Crystal & Space group & Functional & Worst-axis ρ0λ [×10⁻¹⁶ Ω m²] \\
\hline
Hf2IrGe2 & C2/m & r2SCAN & 38.8 \\